Computed values

## NiTa2Se6 (space group C2/m), free-standing 2D crystal, layer count 1
r2SCAN+rVV10 results
E_vac − E_F: 5.3 eV

## MnFeIr2Co2Ga2 (space group P-4m2)
DFT (PBEsol) results
mean density of states in a window of roughly ±0.4 eV centred on E_F: 0.486 states/eV per atom
spin polarisation near the Fermi level: 28.05 %
largest single-site spin moment (m_max): 3.132 μ_B